| formula | space group | case | theory | result |
|---|---|---|---|---|
| In1 Mg1 Pt1 | - | slab cut parallel to the (110) plane, about 11 Å thick, with Ga for the outermost In | DFT (PBEsol) | DOS within ~0.2 eV of EF 0.481 states/eV per atom |
| monoclinic S8 Sn3 Ti1 | No. 10 | 2D form, 2 layers | HSE06+D3 | average distance from each atom to its closest neighbor 2.502 Å; out-of-plane distance between the outermost atoms 9.056 Å; average interlayer distance d 6.088 Å |